Calculated properties

## EuMoO₄F(100) in P2₁/c, terminated by O over half a layer of O, Mo, O and O
r²SCAN results
vertical relaxation of surface oxygen (negative towards the centre of the slab): 0.02 Å

## BeGeN₂ in Pna2₁, Li_Be center
r2SCAN with HSE06 band edges results
remark: further charges may be stable
trap level E_t − E_v (0/−): 0.74 eV
trap depth E_c − E_t (0/−): 4.29 eV

## polar orthorhombic HfO₂, interstitial phosphorus diffusion, 5+ charge state
HSE results
remark: r2SCAN's value in the smaller cell, where this and the later corrections are taken, differs from the larger cell's by 0.23 eV; this method missed its lab check
migration energy E_m parallel to [0 0 1]: 1.64 eV

## skutterudite CeFe₄P₁₂, V_Fe center, growth conditions most conducive to defect formation
r2SCAN with HSE06 band edges results
energy of formation for net charge +2 with the electron chemical potential at the VBM: 2.03 eV

## LiZn(CO₃)(OH) in Pmn2₁, Mg_Li center, growth conditions most conducive to defect formation
r2SCAN with HSE06 band edges results
remark: further charges may be stable
defect formation energy E^f for a mid-gap Fermi level: 1.21 eV

## Cu₅Sc₅O₁₃(100) in P1, terminated by O over Sc, from the bulk band edges
r²SCAN results
valence band maximum below the vacuum level: 6.4 eV

## TlSnPS₄(100) in Pna2₁, terminated by S over S and Tl, from the bulk band edges
r2SCAN+rVV10 results
valence band maximum below the vacuum level: 5.4 eV

## Co₂₁GeWB₆ in Fm3̄m, randomly substituted solid solution
r²SCAN results
mean magnitude of m_s(Co) inside atomic spheres: 1.30 Bohr magnetons
mean magnitude of m_s(W) inside atomic spheres: 0.12 Bohr magnetons
mean magnitude of m_s(B) inside atomic spheres: 0.08 Bohr magnetons